{"compound": "gaseous tetraethoxotitanium (Ti(OEt)4)", "system": "Ti atom (bonded to 4 O), isolated molecular species", "method": "HSE06 ΔSCF on r2SCAN+rVV10 geometries", "remark": "its calibration, in a metal, may not carry over; less sure for a transition metal in a compound", "Ti 2p3/2 CEBE (vs. vacuum, calibrated to one measured line) [eV]": 462.63}